tantalum metal (Im3̄m), Zn randomly substituted for Ta, 6.0 per 100 lattice sites by r2SCAN on PBEsol geometries => g(EF), electronic density of states per atom at the Fermi level 1.1 states/(eV atom)
niobium disilicide (P6₂22), freestanding 1.32 nm thick membrane with (0001) surface orientation, made, 6 atomic layers by r²SCAN => g(EF), electronic density of states per atom at the Fermi level 0.617 states/(eV atom)
vanadium disilicide (P6₂22), freestanding 1.48 nm thick membrane with (0001) surface orientation, made, 7 atomic layers by PBEsol on rescaled r2SCAN geometries => g(EF), electronic density of states per atom at the Fermi level 0.670 states/(eV atom)
HfN (Fm-3m), randomly placed Mo atoms on Hf sites, 12.0 per 100 lattice sites, or 24% of the Hf sites by LDA on PBEsol geometries => g(EF), electronic density of states per atom at the Fermi level 0.24 states/(eV atom)